- a-Al2O3-coated a-SiO2, O atom (bonded to 2 Si at 1.67 to 1.81 Å and 1 Al at 1.89 Å; 4.6 Å from the defect's centre; 0.5 Å into the amorphous Al2O3 from the interface) at an O vacancy (charge +2; 1.7 Å into the amorphous SiO2 from the interface) in a stack: HSE06 hybrid DFT (remark: one small model of the interface; atoms move off their sites; not converged with the cell's size) intrinsic-atomic-orbital (IAO) charge of O (ground state) -0.85 e
- atomistic model 2 of SiO2 on the (110) surface of silicon, O atom (bonded to 2 Si at 1.61 Å with an angle of 123°; 3.5 Å from the defect's centre; 0.4 Å into the amorphous SiO2 from the interface) at a Si dangling bond (backed by three Si, a centre of the Pb family) (charge +1; 2.6 Å into the Si from the interface) in a stack: HSE06 hybrid DFT (remark: one small model of the interface) intrinsic-atomic-orbital (IAO) charge of O (ground state) -0.90 e
- a-SiO2-coated a-InGaZnO4, O atom (bonded to 1 Si at 1.63 Å, 1 Ga at 1.95 Å and 1 Zn at 1.98 Å; 0.2 Å into the amorphous InGaZnO4 from the interface) in a stack: HSE06 hybrid DFT (remark: one small model of the interface) intrinsic-atomic-orbital (IAO) charge of O (ground state) -0.96 e
- HfO2 (monoclinic, (001) orientation) on SiO2 (amorphous), O atom (bonded to 2 Hf at 1.92 to 1.95 Å with an angle of 159°; 2.7 Å from the defect's centre; 0.7 Å into the monoclinic HfO2 from the interface) at an O vacancy with added 2 H (charge 0; 1.2 Å into the monoclinic HfO2 from the interface) in a stack: HSE06 hybrid DFT (remark: one small model of the interface) intrinsic-atomic-orbital (IAO) charge of O (ground state) -0.68 e
- Al2O3-covered GaN(0001), O atom (bonded to 3 Al at 1.68 to 1.98 Å; 2.6 Å from the defect's centre; 2.9 Å into the amorphous Al2O3 from the interface at the Ga face (0001) of GaN) at an O vacancy (charge +2; 4.8 Å into the amorphous Al2O3 from the interface at the Ga face (0001) of GaN) in a stack: HSE06 hybrid DFT (remark: one small model of the interface; the glass has partly ordered; includes a wider rearrangement of the stack) intrinsic-atomic-orbital (IAO) charge of O (ground state) -0.89 e
- Si(001) with an overlayer of Si4O5N2, O atom (bonded to 2 Si at 1.61 to 1.62 Å with an angle of 148°; 3.0 Å from the defect's centre; 2.6 Å into the amorphous Si4O5N2 from the interface) at an N dangling bond (backed by two Si) with S in place of the N (charge 0; 4.8 Å into the amorphous Si4O5N2 from the interface) in a stack: HSE06 hybrid DFT (remark: one small model of the interface) intrinsic-atomic-orbital (IAO) charge of O (ground state) -0.91 e
- a-HfO2-coated a-In3GaZn2O8, O atom (bonded to 4 Hf at 2.09 to 2.51 Å; 1.9 Å into the amorphous HfO2 from the interface) in a stack: HSE06 hybrid DFT (remark: one small model of the interface) intrinsic-atomic-orbital (IAO) charge of O (ground state) -0.80 e
- amorphous Al2O3 on ZnO(11-20), O atom (bonded to 4 Zn at 1.97 to 1.98 Å; 5.6 Å into the ZnO from the interface) in a stack: HSE06 hybrid DFT (remark: one small model of the interface) intrinsic-atomic-orbital (IAO) charge of O (ground state) -1.45 e
- SiO2 on Si0.75Ge0.25(110) strained to Si, O atom (bonded to 2 Si at 1.62 to 1.63 Å with an angle of 145°; 5.5 Å into the amorphous SiO2 from the interface) in a stack: HSE06 hybrid DFT (remark: one small model of the interface) intrinsic-atomic-orbital (IAO) charge of O (ground state) -0.91 e
- o-Hf0.5Zr0.5O2(100)/a-SiO2 heterostructure, O atom (bonded to 2 Zr at 2.04 to 2.16 Å and 1 Hf at 2.07 Å; 2.4 Å from the defect's centre; 2.9 Å into the orthorhombic Hf0.5Zr0.5O2 from the interface) at an O vacancy (charge 0; 1.8 Å into the orthorhombic Hf0.5Zr0.5O2 from the interface) in a stack: HSE06 hybrid DFT (remark: one small model of the interface; the alloy is an ordered stand-in) intrinsic-atomic-orbital (IAO) charge of O (ground state) -0.76 e
- Al2O3-covered In0.5Ga0.5As(110), O atom (bonded to 3 Al at 1.75 to 1.80 Å; 5.2 Å into the amorphous Al2O3 from the interface) in a stack: HSE06 hybrid DFT (remark: one small model of the interface; the alloy is an ordered stand-in) intrinsic-atomic-orbital (IAO) charge of O (ground state) -0.92 e
- La-doped HfO2/SiO2/Si(001), O atom (bonded to 2 Si at 1.62 to 1.64 Å with an angle of 141°; 3.0 Å into the amorphous SiO2 from the Si/SiO2 interface at the channel's lower face) in a stack: HSE06 hybrid DFT (remark: one small model of the interface) intrinsic-atomic-orbital (IAO) charge of O (ground state) -0.92 e
- SiO2 on (11-20)-oriented SiC (4H polytype), O atom (bonded to 2 Si at 1.61 Å with an angle of 126°; 5.4 Å into the amorphous SiO2 from the interface) in a stack: HSE06 hybrid DFT (remark: one small model of the interface) intrinsic-atomic-orbital (IAO) charge of O (ground state) -0.92 e
- a-HfO2-coated a-InGa3Zn2O8, O atom (bonded to 3 Hf at 2.01 to 2.16 Å; 5.9 Å into the amorphous HfO2 from the interface) in a stack: HSE06 hybrid DFT (remark: one small model of the interface) intrinsic-atomic-orbital (IAO) charge of O (ground state) -0.76 e
- amorphous Al2O3 on amorphous InGaZnO4, O atom (bonded to 1 Ga at 1.88 Å, 1 Zn at 1.91 Å, 1 Cu at 2.09 Å and 1 In at 2.27 Å; bonded to the added Cu; 3.4 Å into the amorphous InGaZnO4 from the interface) at Cu on Ga's site with added H (charge 0; spin moment 1 μB; 1.6 Å into the amorphous InGaZnO4 from the interface) in a stack: HSE06 hybrid DFT (remark: one small model of the interface) intrinsic-atomic-orbital (IAO) charge of O (ground state) -1.01 e
- a-HfO2-coated a-InGaZnO4, O atom (bonded to 1 H at 0.99 Å and 3 Hf at 2.13 to 2.67 Å; bonded to the added H; 2.6 Å into the amorphous HfO2 from the interface) at interstitial H (charge +1; 1.7 Å into the amorphous HfO2 from the interface) in a stack: HSE06 hybrid DFT (remark: one small model of the interface) intrinsic-atomic-orbital (IAO) charge of O (ground state) -0.78 e
- model structure 2 for Si3N4 capped with SiO2, O atom (bonded to 2 Si at 1.62 to 1.63 Å with an angle of 128°; 5.8 Å into the amorphous SiO2 from the interface) in a stack: HSE06 hybrid DFT (remark: one small model of the interface) intrinsic-atomic-orbital (IAO) charge of O (ground state) -0.93 e
- amorphous Al2O3 on amorphous InGaZn4O7, O atom (bonded to 1 H at 0.97 Å and 3 Al at 1.98 to 2.10 Å; bonded to the added H; 1.7 Å into the amorphous Al2O3 from the interface) at an O vacancy with added 2 H (charge +4; 0.1 Å into the amorphous InGaZn4O7 from the interface) in a stack: HSE06 hybrid DFT (remark: one small model of the interface; includes a wider rearrangement of the stack; the passivant doesn't stay bonded at the defect) intrinsic-atomic-orbital (IAO) charge of O (ground state) -0.72 e
- amorphous SiO2 on β-Ga2O3(010), O atom (bonded to 2 Si at 1.60 Å with an angle of 128°; 6.1 Å into the amorphous SiO2 from the interface) in a stack: HSE06 hybrid DFT (remark: one small model of the interface) intrinsic-atomic-orbital (IAO) charge of O (ground state) -0.91 e
- Ge(001) with an overlayer of HfO2, O atom (bonded to 2 Hf at 1.94 to 2.00 Å with an angle of 124°; 1.6 Å into the amorphous HfO2 from the interface) in a stack: HSE06 hybrid DFT (remark: one small model of the interface) intrinsic-atomic-orbital (IAO) charge of O (ground state) -0.77 e
- As-terminated GaAs(001)/Al2O3 heterostructure, O atom (bonded to 3 Al at 1.79 to 1.92 Å; 3.9 Å into the amorphous Al2O3 from the interface) in a stack: HSE06 hybrid DFT (remark: one small model of the interface) intrinsic-atomic-orbital (IAO) charge of O (ground state) -0.90 e
- a-HfO2-coated a-Al2O3, O atom (bonded to 3 Hf at 2.03 to 2.12 Å; 2.8 Å from the defect's centre; 5.8 Å into the amorphous HfO2 from the interface) at interstitial H (charge -1; 4.2 Å into the amorphous HfO2 from the interface) in a stack: HSE06 hybrid DFT (remark: one small model of the interface; includes a wider rearrangement of the stack) intrinsic-atomic-orbital (IAO) charge of O (ground state) -0.77 e
- GeO2 on Ge(001) (model 2), O atom (bonded to 1 H at 0.97 Å and 1 Ge at 1.73 Å with an angle of 110°; 4.0 Å into the amorphous GeO2 from the interface) in a stack: HSE06 hybrid DFT (remark: one small model of the interface) intrinsic-atomic-orbital (IAO) charge of O (ground state) -0.82 e
- amorphous HfO2 on monolayer WSe2, O atom (bonded to 2 Hf at 1.98 to 2.01 Å with an angle of 104°; 5.5 Å into the amorphous HfO2 from the interface) in a stack: HSE06 on HSE06+D3(BJ) geometries (remark: one small model of the interface) intrinsic-atomic-orbital (IAO) charge of O (ground state) -0.77 e